Computed values

Al2CS in I-42d, no. 122 was studied in r2SCAN, where its electronic permittivity by r2SCAN equals 6.01.
Within r2SCAN, ordered Ba0.2Sr0.8O in C2/m, no. 12 is found to have a formation energy of -2.92 eV per atom.
Within r2SCAN, the (105) surface plane of LaHf2Ir2 in I4/mmm, no. 139 is found to have a work function of 3.29 eV.
Within HSEsol, ordered AlSb0.25As0.75 in P-43m, no. 215 is found to have a theoretical band gap of 1.30 eV.
Within AMSET without the carriers' screening of phonons (r2SCAN's bands fitted to HSE06's, with spin-orbit coupling), BiGaSe3 in P21/m, no. 11 is found to have a share of polar phonons in the pure crystal's scattering of electrons at 600 K of 88 %, a ratio of the best axis's peak power factor with electrons at 600 K by AMSET to the worst axis's at that doping of 14.2, a peak power factor with electrons at 600 K by AMSET along the best axis of 9.9 μW/(cm K²), a conductivity with 10¹⁹ electrons per cm³ at 600 K by AMSET of 21 S/cm and a mobility with 10¹⁹ electrons per cm³ at 600 K by AMSET of 13 cm²/(V s).
Within AMSET without the carriers' screening of phonons (r2SCAN's bands fitted to HSE06's, with spin-orbit coupling), ScAlCO in R-3m (temperature: 600, bands: hse06, carriers: electrons, doping: 19) is found to have a mobility of electrons at 600 K by AMSET of 29 cm²/(V s), a mobility of electrons at 600 K by AMSET along the second-best axis of 41 cm²/(V s), a share of polar phonons in the pure crystal's scattering of electrons at 600 K of 98 %, a rate at which polar phonons scatter electrons in the pure crystal at 600 K of 118.3 per ps, a mobility with 10¹⁹ electrons per cm³ at 600 K by AMSET of 24 cm²/(V s) and a conductivity with 10¹⁹ electrons per cm³ at 600 K by AMSET of 39 S/cm.
aluminum monoselenide (AlSe) in P63/mmc, no. 194 (temperature: 600, bands: hse06, carriers: holes, doping: 19) was studied in r2SCAN's bands fitted to HSE06's (with spin-orbit coupling), where its band gap of the bands used, in HSE06 with spin-orbit coupling equals 1.78 eV.
Within r2SCAN+rVV10, Sb3AsS6 in Pmc21 is found to have a volume of 24.0 Å³ per atom.
The (11-21) surface plane of magnesium orthosilicate (Mg2SiO4) in P-3m1, no. 164 was studied in r2SCAN, where its surface energy equals 1.45 J/m².
The (0001) surface plane of CsPd2O3 in R-3m, no. 166 was studied in r2SCAN, where its ionization potential equals 1.00 eV.
Sc3TiN4 in Cmmm, no. 65 was studied in Meep, on r2SCAN, where its wire-grid extinction ratio at 365 nm equals 16.1 dB and its wire-grid transmittance at 365 nm equals 73 %.
Li3YIn4 in I-4m2, no. 119 was studied in r2SCAN+rVV10, where its formation energy equals -0.41 eV per atom.
KCuS in Pnma was studied in strained cells' stresses (r2SCAN), where its longitudinal modulus, as AMSET was given it equals 26 GPa.
Within r2SCAN+rVV10, ZnAl2Se2S2 in C2 is found to have a lattice thermal conductivity along a at 300 K by the Boltzmann equation in r2SCAN of 9.64 W/(m K), a lattice thermal conductivity along b at 300 K by the Boltzmann equation in r2SCAN of 12.03 W/(m K), a lattice thermal conductivity along c at 300 K by the Boltzmann equation in r2SCAN of 10.22 W/(m K), a free path beyond which half of the heat is carried at 300 K by the Boltzmann equation in r2SCAN of 144.9 nm, a mean lattice thermal conductivity with one isotope of each element at 300 K by the Boltzmann equation in r2SCAN of 11.24 W/(m K) and a share of the heat-carrying phonons' scattering that is by four-phonon collisions at 300 K by the Boltzmann equation in r2SCAN of 6.0 %.
Within HSE06, Ba3SrMg2Te2O12 in R3m is found to have a theoretical band gap of 4.11 eV.
Within DD-r2SCANH with spin-orbit coupling, silver bismuth tungstate (AgBiW2O8) in C2/m, no. 12 is found to have an excess of the least direct gap over the band gap by DD-r2SCANH of 0.15 eV.